Calculated properties

Crystal & Symmetry & Theory & Result \\
\hline
Na$_{10}$Be$_4$Si$_4$O$_{17}$ & P-43m & HSE06 hybrid DFT & theoretical electronic band gap 5.88 eV \\
LiBeSb & F-43m & r²SCAN, averaged at 300 K & direction-averaged hole mass 0.24 m_0 \\
Li3(CN2)(OCN) & P3m1 & HSE06 hybrid DFT & optical dielectric constant 2.44; frequency of the lowest Γ-point optical mode -23 cm-1; highest zone-centre vibrational frequency including the LO shift 2384 cm-1 \\
half-Heusler MgAuSn & - & DFT (PBEsol) & phonon-limited resistivity along the most conductive direction at 300 K, including spin-orbit coupling 8.41 μΩ·cm; maximum-to-minimum directional resistivity ratio including the spin-orbit interaction 1; Ziman resistivity ρ$_e$-ph at T = 77 K with spin-orbit coupling (SOC) 1.53 μΩ·cm; temperature coefficient of resistivity (TCR) due to electron-phonon scattering at 300 K, including spin-orbit interaction 0.35 % per K; Drude relaxation time at 300 K with spin-orbit coupling 14.8 fs; ħω_p (PBEsol+SOC) 6.28 eV \\
RbFeSe2 & Immm & r²SCAN+rVV10, averaged at 300 K & direction-averaged hole mass 0.88 m_0 \\
K$_2$PtP & Cmcm & r²SCAN+rVV10 & maximum on-site magnetic moment 0.14 Bohr magnetons; magnetisation μ$_{0M}$ 0.06 T; abs((N_↑ − N_↓)/(N_↑ + N_↓)) at E$_F$ 36 %; E(lowest non-FM order) − E(FM) 27 meV per magnetic atom \\
TlSiP & P-3m1 & optB86b-vdW & formation energy -0.07 eV atom⁻¹ \\
Mg$_2$NiGa & Fm-3m & DFT (PBEsol) & V/N 15.6 Å³/atom \\